Computed values

| Formula | Space group | System | Functional | Density of electronic states g(E) within roughly 0.2 eV on either side of the Fermi level [states/eV per atom] |
|---|---|---|---|---|
| CaAgGa3 | I4mm | - | SCAN+rVV10 | 0.325 |
| Hf4Mn | I4/m, #87 | fixed Ta4Mn cell | r²SCAN+rVV10 | 0.827 |